Q: What does LDA give for W3MoS7O (Pm) (remark: doubtful: it includes the strain energy of another functional's geometry)?
A: The mixing enthalpy with respect to Pmm2 W3MoS8 and Pmm2 W3MoO8 is 36.21 meV per atom.